DFT results

r²SCAN+SOC predicts that Pd replacing Au (site 2 of 3) in AlGa3Au4La2 [C222] (1-in-12 replacement) has a DOS near EF (about ±0.4 eV) of 0.479 states/eV per atom.
v2-sregTM predicts that Cr replacing Nb in 2H-NbSe2 [P6_3/mmc] (1-in-8 replacement) has a DOS near EF (about ±0.4 eV) of 0.572 states/eV per atom, a spin polarization ratio near the Fermi energy of -11.86 %, a net spin magnetisation per cell of 2.691 μ_B and a highest spin magnetic moment among all atomic sites of 2.429 μ_B.
PBEsol predicts that Ga replacing Mo in Cr3Si-type Mo3Si (1-in-24 replacement) has a DOS near EF (about ±0.4 eV) of 0.503 states/eV per atom.
HISS predicts that ScTe(11-20) [P6_3/mmc] (t_film = 10.2 Å) has a DOS near EF (about ±0.4 eV) of 0.533 states/eV per atom.